crystal	system	functional	remark	electron affinity [eV]
Si2AsP	isolated sheet, isotropic in-plane strain of +2%	revTPSS	doubtful	4.09
GeBi2Te4	isolated sheet, isotropic in-plane strain of -0.8%	HSE06@PBE	doubtful	4.40
SnGeS4	isolated sheet	DFT (LDA)	-	6.06
BiNbS2Se2	isolated sheet, isotropic in-plane strain of +3%	DFT-PBEsol	doubtful	5.13
Ge2S3Se	isolated sheet	rSCAN	doubtful	5.70
SnBiSbSe4	isolated sheet	DFT-PBEsol	doubtful	5.05
InGaSe2	isolated sheet	WC	doubtful	4.56
BiScSeTe2	sheet, +2.4% uniaxial strain along a shortest lattice vector	HSEsol	-	4.57
ZrSSe	sheet, -1.6% biaxial strain in its plane	WC	-	5.27
bismuth(III) sulfide (Bi2S3)	isolated sheet	PBEsol+D3(BJ)	-	4.38
BiSbSe2Te	isolated sheet	PBE+D3	-	4.66
ScTeI	isolated sheet	DFT-HSE06	doubtful	4.09